First-principles data

Formula & Symmetry & System & Method & Remark & Result \\
\hline
O interstitial near the amorphous HfO2/monolayer WSe2 interface & - & 0.2 Å into the monolayer WSe2 from interface 1, bonded to 1 Hf + 1 Se at charge 0, bonded to 3 Hf at charge -2 & HSE06+D3(BJ) & one site in one model; this method missed its lab check & isotropic W-183 hyperfine coupling of the atom with the most spin (charge state -1) 109.3 MHz \\
Ta2C & P-3m1 & Be on C's site & optB86b-vdW on r2SCAN geometries & not checked against measurements & solution energy (against bulk Be and diamond) 3.43 eV \\
fluorine-terminated bixbyite-type Y2O3(111) with a F surface density of 3.1 nm⁻² & - & reaction Y* + 3 F* + Si(CH3)3(OCH3)(g) → Y vacancy + YF2(OCH3)(g) + SiF(CH3)3(g) at a top Y atom (originally bonded to 3 O and 3 F), 1.94 nm² cell & RPBE//r2SCAN+rVV10 & r2SCAN+rVV10 missed its lab check on which materials etch & overall reaction energy per atom removed 6.07 eV \\
amorphous phase of HfAl2O5 & - & reaction Al-O + H2 → Al-H + H-O of one molecule with one Al-O bond, at one 1.8 Å bond picked for a low transition state, with the attacked Al bonded to 4 O, and the leaving O to 3 Al at angles of 120° and 131° to the bond & PBE0-D3(BJ) on r2SCAN+rVV10 geometries & not checked against measurements; a learned potential made the glass; other bonds change too; the search is unsure in glasses with a metal; includes a lasting rearrangement of the glass & energy of the molecule beside the bond before it reacts (relative to the free gas and the empty glass) 0.43 eV \\
antiferrodistortive STO & - & Os_Ti center, net spin 1 μB at charge -1 and 0 μB at charge -2 & HSE06 & depends on the cell's size; may include a distortion of the host itself; such values missed their lab check & relaxation energy (charge -1, from the geometry of charge -2) 0.55 eV; Huang Rhys factor (charge -1, from the geometry of charge -2) 10; effective phonon energy (charge -1, along the -1/-2 configuration coordinate) 35 meV; relaxation energy (charge -2, from the geometry of charge -1) 0.55 eV; Huang Rhys factor (charge -2, from the geometry of charge -1) 11; effective phonon energy (charge -2, along the -1/-2 configuration coordinate) 34 meV \\
Ga replacing Hf near the interface of an amorphous HfO2 layer on amorphous InGaZn4O7 & - & 6.0 Å into the amorphous HfO2 from interface 2, at a site bonded to 6 O & HISS & one site in one model; the glass itself may hold the carrier; involves a charge at which the stack's own anions bond to each other; not converged with the cell's size; the same calculation in HSE06 missed its lab check & transition level above valence band of amorphous InGaZn4O7 (+3/+2) 0.33 eV \\
ZrO2 & Pca21 & polar orthorhombic structure, axes b < c < a, in shear on (001) along [100], other stresses relaxed & RPBE & not checked against measurements; the functionals may not fail in the same way & engineering shear strain at the peak stress 3.0 % \\
HZO (HfZrO4) & Pc & Al_Zr-W_Hf associate, polar orthorhombic phase, Hf and Zr in alternate (001) planes, charge -2, spin 3/2, about C1 symmetry, nucleus: Hf with 7 O at 2.05 to 2.23 Å, 3.44 Å from the atom with the most spin & HSE06 & hardly checked against measurements for such a metal; the isotropic part lacks core polarization & principal ¹⁷⁷Hf hyperfine value (smallest in size) 5.07 MHz; principal ¹⁷⁷Hf hyperfine value (middle in size) 5.35 MHz; principal ¹⁷⁷Hf hyperfine value (largest in size) 5.91 MHz \\
substitutional carbon (C_O) with additional fluorine near the a-HfO2/a-In2O3 heterointerface & - & 2.3 Å into the amorphous In2O3 from interface 1 & HSE06 & one site in one model; one charge is only metastable; the glass itself may hold the carrier; includes a wider rearrangement of the stack; an unsure charge correction; its depth differs with its charge; this method missed its lab check & transition level above valence band of amorphous In2O3 (+5/+3) 2.60 eV \\
gallium(III) arsenide (GaAs) & - & N_As-V_Ga associate, in its lowest form at each charge & r2SCAN & - & lowest principal value of the elastic dipole (positive if it expands the crystal) (charge -3, Fermi level at the valence band top) -16.8 eV; middle principal value of the elastic dipole (positive if it expands the crystal) (charge -3, Fermi level at the valence band top) -16.8 eV; highest principal value of the elastic dipole (positive if it expands the crystal) (charge -3, Fermi level at the valence band top) -9.3 eV \\
wurtzite ZnO(0001) carrying 5.6 bridging OH groups per nm² & - & etch step *Zn + *OH + HF(g) + H2O(g) → *Zn-F + H2O(g) + H2O(g) (HF turning OH into H2O, with H2O as the proton's relay), 1.08 nm² cell & HSE06-D3(BJ)//r2SCAN+rVV10 & not checked against measurements; a better way to the gas may need less; a higher saddle may lie on the way; other bonds change too; the polar slab has an unscreened field; the saddle covers only a later part of the step & overall barrier (largest rise from any state to a later one, desorption included) 2.52 eV \\
aminated (001)-oriented monoclinic HfO2 with surface densities of 3.8 nm⁻² for bridging NH2 and 3.8 nm⁻² for bridging OH & - & F atom (bonded to Hf of the surface; accepting an H bond from N; one of 2 alike) of reacted XeF2 (split into Xe (with no bond to the surface) and 2 × F (on Hf)), coverage 0.95 per nm² & PBEsol ΔSCF on r2SCAN+rVV10 geometries & its lab check passed, but had no case like this; the surface is metastable, as it has a lower form; other products may be lower & core-level F 1s binding energy (from the vacuum level of the adsorbate-free surface, calibrated to one measured line) 687.82 eV \\
polar Pca2₁ Hf0.5Zr0.5O2 containing Ba on 3.12% of cation sites together with compensating O-site vacancies on 1.56% of O sites & - & (111) film at +2% biaxial strain, one quasi-random Zr16Hf15BaO63 cell, uniform polarization reversal through the tetragonal structure & r2SCAN+rVV10 & not checked against measurements; the tetragonal structure is distorted; the reversed state isn't stable & barrier to reach the tetragonal phase 37.9 meV per formula unit \\
Mo3Si & Pm-3n & free-standing 0.96 nm diameter [100] nanowire, 24 atoms per repeat, as Mo18Si6 & PBEsol on rescaled r2SCAN geometries & - & density of states at the Fermi level 0.920 states/(eV atom) \\
the aqueous equilibrium [Co(C2H7NO)(H2O)4]³⁺ ⇌ [Co(C2H6NO)(H2O)4]²⁺ + H⁺ & - & ligand, in any protonation state: ethanolamine & ωB97M-V/SMD//B3LYP-D4 with 12 explicit outer waters plus a DLPNO-CCSD(T) correction found without them & the same calculation in ωB97M-V/SMD missed its lab check; the method's mean absolute error on like measurements is 1.9 log units & pKa at 25 °C -0.3 \\
vanadium trialuminide (VAl3) & I4/mmm & (101) surface plane, D022 structure, 17.0 Å slab, with a stepped cut in a cell of 4.89 × 7.21 Å at 74°, for the V atom 1.67 Å below the outermost atom & r2SCAN & r2SCAN probably overstates the clean faces' magnetism & Bader charge 0.05 e; shortest V-Al distance 2.604 Å; atomic magnetic moment 1.03 μB \\